First-principles data

[DFT-HSE06] (001)-oriented BaAuGa surface (space group P213), 10.4-Å-thick slab: WF = 2.74 eV
[r2SCAN+rVV10] Hf2TaS4Se2 (space group P3m1): length of lattice vector a = 3.587 Å, unit-cell edge length c = 18.02 Å
[DFT-PBEsol] Zr2S (space group P63/mmc), Mo substituting for Zr, 1 in 16: DOS near E_F (about ±0.4 eV) = 0.709 states/eV per atom
[r2SCAN+D3(BJ)] Ga2Te5 (space group Cmc21): electron effective mass m* = 0.30 m_e